Computed values

ordered W0.5Mo0.5O3, 2D form, -2.4% uniaxial strain along a shortest lattice vector | HSE06@PBE (remark: doubtful) | electron affinity: 6.27 eV